First-principles data

Crystal; Symmetry; System; Method; Remark; Result
tetragonal CSe2; P4_2/mnm; -; GLLB-SC; doubtful; direction-averaged hole mass mh (harmonic mean) 1.047 m_e
rhombohedral B5PAs3Sb; R3m; -0.5% biaxial strain parallel to (0001); HSE06; -; calculated band-gap energy 1.04 eV
Pt5Zn; P4/mmm; -; PBEsol; -; cell volume per atom 14.7 A^3/atom
triclinic SrAg2SnS3Se; P1; -; optPBE-vdW; -; 50th-percentile optical transition energy 4.651 eV
triclinic C10H18Br2Sb4Te2Sn; P-1; -; HSE06+D3(BJ); -; calculated band-gap energy 1.45 eV
trigonal InScPt2Ga2; P-3m1; at 2.5 GPa; r2SCAN; -; electronic density of states near the Fermi level (within about 0.2 eV) 0.400 states/eV per atom
orthorhombic AgAu; Pmma; -; MACE-MPA-0 (machine-learned potential); -; cell volume per atom 18.0 A^3/atom
hexagonal Ta4SnC2As; P-6m2; +2.4% biaxial strain in (0001), no Poisson relaxation; r2SCAN; -; "average distance from each atom to its closest neighbor 2.388 Å; shortest As–neighbor distance in the first coordination shell 2.688 Å; d_max from As to its first coordination shell 2.688 Å"
orthorhombic AuCoCl3; Cmc2_1; constrained to the AgCoCl3 lattice; rev-vdW-DF2; -; maximum local spin moment 2.360 μB
orthorhombic MoIr3; Cmcm; -; vdW-DF2; -; electronic density of states near the Fermi level (within about 0.4 eV) 0.652 states/eV per atom
tetragonal SrAuP; I-4m2; -; PET-OMat-S (machine-learned potential); -; formation energy -0.85 eV atom⁻¹
trigonal HfVMo2N4; P3m1; +1% biaxial strain parallel to (0001); PBEsol; -; "E(ε) − E(0) 3.636 meV/atom; direction-averaged in-plane stress σip (positive for tension) 5.884 GPa"
orthorhombic Cu2PbSe2Te; Imm2; -; r2SCAN; -; cell volume per atom 26.0 A^3/atom
tetragonal Nb2Co2SiGe; P-4m2; -; MACE-MPA-0 (machine-learned potential); -; cell volume per atom 15.5 A^3/atom
Ba2FeTaO6; P4/mmm; P4/mmm order with 67% unlike pairs; PET-OMat-S (machine-learned potential); not the ground state; "second-order elastic constant C44 101.2 GPa; maximum zone-centre phonon frequency ω_max of the modelled cell 794.9 cm-1; ΔE relative to the P4/mmm ordered structure (33% unlike pairs) -12.84 meV/atom; VRH Poisson's ratio 0.252; polycrystalline P-wave velocity 5.923 km/s; vt (polycrystal) 3.413 km/s"
orthorhombic Cs2SnBrCl3I2; Amm2; -; PBEsol; -; "direction-averaged hole mass mh (harmonic mean) 0.737 m_e; total energy with respect to the Fmm2-ordered phase 4.586 meV/atom"